Simulation summary

crystal	space group	system	functional	remark	result
Sn	R3̄m, #166	-	HISS+SOC	-	density of states within about 0.2 eV of the Fermi level 0.483 states/eV per atom; mean Fermi velocity 13.67 10⁵ m/s
Nb₂VSi₂	P4/mbm, #127	-	SCAN	-	density of states within about 0.2 eV of the Fermi level 0.649 states/eV per atom
La₂Pd₄Al₃Si	P4̄m2, #115	biaxial ε∥ = +2.4%, (100) plane	rMS-RPBEl	-	density of states within about 0.2 eV of the Fermi level 0.631 states/eV per atom; energy relative to the unstrained cell 10.79 meV/atom; mean in-plane stress, positive in tension 3.706 GPa
PuRh2Si2	I4/mmm	+1% biaxial strain in the (100) plane	rVV10	not the ground state	density of states within about 0.2 eV of the Fermi level 1.176 states/eV per atom; spin polarisation near the Fermi level 62.69 %; largest spin moment on one atom 5.022 μB
MgCo₂BiO₆	R3, #146	at 16 gigapascals	TM	-	density of states within about 0.2 eV of the Fermi level 0.349 states/eV per atom
TaTi₂S₄Se₂	P3m1, #156	constrained to the TaHf₂S₄Se₂ lattice	HSE06+D3(BJ)	-	density of states within about 0.2 eV of the Fermi level 0.361 states/eV per atom
MnNi₇	Fm3̄m, #225	at 4 gigapascals	DFT-PBEsol	-	density of states within about 0.2 eV of the Fermi level 1.249 states/eV per atom; spin polarisation near the Fermi level -52.31 %; largest spin moment on one atom 3.115 μB
TiMoCo₃Al₃	P4̄m2, #115	-	PBEsol+SOC	-	density of states within about 0.2 eV of the Fermi level 0.700 states/eV per atom
LiYbCd	P6̄m2, #187	uniaxial strain ε = -3% along [112̄0]	DFT-PBEsol	-	density of states within about 0.2 eV of the Fermi level 0.714 states/eV per atom; energy relative to the unstrained cell 2.973 meV/atom; uniaxial stress, positive in tension -1.115 GPa
CsHg	Pm3̄m, #221	-	HISS+SOC	-	density of states within about 0.2 eV of the Fermi level 1.040 states/eV per atom; mean Fermi velocity 4.581 10⁵ m/s
Fe₂Pt₇	P3̄1m, #162	uniaxial strain ε = +0.5% along [0001]	BEEF-vdW	-	density of states within about 0.2 eV of the Fermi level 0.886 states/eV per atom; spin polarisation near the Fermi level -27.42 %; largest spin moment on one atom 3.104 μB
MnFe₅PtCo	Amm2, #38	at 5 gigapascals	WC	-	density of states within about 0.2 eV of the Fermi level 0.924 states/eV per atom; spin polarisation near the Fermi level 9.52 %; largest spin moment on one atom 2.615 μB
Ta₂Nb₂CN₃	Cm, #8	uniaxial strain ε = -2% along [100]	MN12-L	-	density of states within about 0.2 eV of the Fermi level 0.297 states/eV per atom
BaSrCrSnO₆	F4̄3m, #216	biaxial ε∥ = +3%, (001) plane	LAK	-	density of states within about 0.2 eV of the Fermi level 0.382 states/eV per atom; spin polarisation near the Fermi level 99.99 %; largest spin moment on one atom 2.181 μB
Ni₅Sn₂	P4/mmm, #123	constrained to the Pt₅Sn₂ lattice	mBEEF	doubtful: the cell isn't fully relaxed	density of states within about 0.2 eV of the Fermi level 0.687 states/eV per atom
SrMgPd2Hg	I-4m2	on the lattice of SrMgPd2Zn	DFT (LDA)	-	density of states within about 0.2 eV of the Fermi level 0.358 states/eV per atom